Computed values

HgZn2Te3 (C2), neutral Hg-on-Te antisite defect (4-fold site), periodic cell with 24 atoms / hybrid DFT (HSE06) / calculated maximum bandgap in the neighbourhood of the Fermi energy 0.460 eV / calculated electronic gap between occupied and empty levels 0.104 eV
TiNbPdZn (P4mm) / r2SCAN+D3(BJ) / formation energy from the elements -0.32 eV atom⁻¹
ScAlO3 perovskite (Pnma), Sr substituting for Sc, 1 in 8 / DFT-PBEsol / net spin magnetic moment per cell 0.931 Bohr magnetons / largest on-site spin moment 0.118 Bohr magnetons
Ag6Cu (R-3m) / PET-MAD-S 1.6 (machine-learned potential) (remark: without LO-TO splitting) / highest phonon wavenumber at q = 0 (without LO–TO splitting) 194 cm^-1
Ti2TaSi6 (C222), (001) facet, d_slab = 19.6 Å / hybrid DFT (HSE06) / average DOS within approximately ±0.2 eV of the Fermi level 0.321 states/eV per atom
elpasolite Cs2NaLaBr6 / SevenNet-l3i5+D3(BJ) (machine-learned potential) / formation energy from the elements -2.09 eV atom⁻¹
Hf4AuGaN2 (P-6m2), (11-20) surface, 8.0 Å film / r2SCAN+SOC / WF 3.42 eV
Na4FeO3 (Cc), neutral H interstitial defect, periodic cell with 48 atoms / hybrid DFT (HSE06) / calculated electronic gap between occupied and empty levels 1.173 eV / net spin magnetic moment per cell 23 Bohr magnetons / largest on-site spin moment 3.567 Bohr magnetons
V2GaC (P63/mmc), Zr incorporated on the Ga sublattice, 1/8 substitution / HISS / average DOS within approximately ±0.4 eV of the Fermi level 0.371 states/eV per atom
Pd2Au3AgIn3 (P-62m), neutral Au monovacancy, 27-atom cell, chemical potentials of the pure elements / r2SCAN+rVV10 / E_f 0.41 eV
Ag7Cu2 (C2/m) / r2SCAN+SOC / average DOS within approximately ±0.4 eV of the Fermi level 0.258 states/eV per atom
InAl3PAs3 (Pmm2), Ga incorporated on the Al sublattice (site 3 of 3), 1/12 substitution / DFT (r2SCAN) / calculated maximum bandgap in the neighbourhood of the Fermi energy 1.615 eV / calculated electronic gap between occupied and empty levels 1.615 eV
B2 BeTi, Zr incorporated on the Ti sublattice, 1/32 substitution / DFT (LDA) (remark: doubtful: it includes the strain energy of another functional's geometry) / energy of substitution 0.37 eV
Pd3Cu5 (Cmmm) / DFT-PBEsol / average DOS within approximately ±0.4 eV of the Fermi level 0.551 states/eV per atom
W2TiMoTe8 (P3m1), Nb incorporated on the W sublattice (site 1 of 2), 1/6 substitution / hybrid DFT (HSE06) / average DOS within approximately ±0.4 eV of the Fermi level 0.207 states/eV per atom
A15 Cr3Rh (Pm-3n), Ru incorporated on the Rh sublattice, 1/8 substitution / optB88-vdW (remark: doubtful: it includes the strain energy of another functional's geometry) / energy of substitution 0.01 eV
Heusler VNi2Ga, (110) facet, d_slab = 6.1 Å / hybrid DFT (HSE06) / calculated band gap 0.00 eV
HfCu4Zn4 (I4/mmm), In incorporated on the Zn sublattice, 1/12 substitution / DFT (LDA) / average DOS within approximately ±0.4 eV of the Fermi level 0.333 states/eV per atom
BaCF (C2/m), Si substituting for C, 1 in 8 / DD-RSH-CAM / calculated maximum bandgap in the neighbourhood of the Fermi energy 5.328 eV / calculated electronic gap between occupied and empty levels 5.328 eV
Pt2Cu5 (C2/c), (001) facet, d_slab = 13.6 Å / hybrid DFT (HSE06) / average DOS within approximately ±0.2 eV of the Fermi level 0.253 states/eV per atom
Hf2TiSnTe5S3 (Pm) / rev-vdW-DF2 / formation energy from the elements -0.84 eV atom⁻¹
VPtS4 (C2/m), neutral S-on-Pt antisite defect, periodic cell with 36 atoms / HSE06+D3(BJ) / average DOS within approximately ±0.4 eV of the Fermi level 0.078 states/eV per atom / spin polarization around the Fermi energy 59.50 % / net spin magnetic moment per cell 6 Bohr magnetons / largest on-site spin moment 1.485 Bohr magnetons
ZrCuGe (I4/mmm), Ga substituting for Ge, 25% Ga / DFT (r2SCAN) / a 3.809 Å / cell length c 13.54 Å / doped-site bond distance d_avg, averaged over the 9 nearest neighbours 2.666 Å / ΔV/V (per-atom volumes) 0.222 %
La5GaTe8 (I-4), neutral Te monovacancy (site 1 of 2), 28-atom cell, chemical potentials of the pure elements / DFT (LDA) (remark: doubtful: it includes the strain energy of another functional's geometry) / E_f 3.07 eV
Pd2CuSn (P4/mmm), neutral Cu vacancy, 32-atom cell, from the pure elements / r2SCAN+D3(BJ) / E_f 0.54 eV
In2Al2BAs2P3 (Cm) / hybrid DFT (HSE06) / In2Al2BP5–In2Al2BAs5 mixing energy (Cm endmembers as reference) -13.18 meV/atom
TiSnPt2Se8 (P-1), Cl substituting for Se (site 4 of 4), 1 in 16 / r2SCAN+rVV10 / a 3.706 Å / b-axis lattice constant 6.498 Å / cell length c 12.04 Å / doped-site bond distance d_avg, averaged over the 3 nearest neighbours 2.708 Å / ΔV/V (per-atom volumes) 1.901 %
Te2O3F2 (P-1), sheet, 1 layer / r2SCAN+rVV10 / calculated min. direct gap 4.096 eV
LiBaP (P63/mmc) / hybrid DFT (HSE06) / calculated band gap 1.71 eV
TiMoAl2 (Imm2), (100) facet, d_slab = 12.2 Å / r2SCAN+SOC / surface formation energy 2.18 J m-2
NbV2Mo (P4/mmm), (110) facet, d_slab = 8.7 Å / r2SCAN+SOC / surface formation energy 2.51 J m-2
Sr2Zn4In3Ge (C222), Tl incorporated on the In sublattice (4-fold site), 1/9 substitution / DFT (r2SCAN) / average DOS within approximately ±0.4 eV of the Fermi level 0.361 states/eV per atom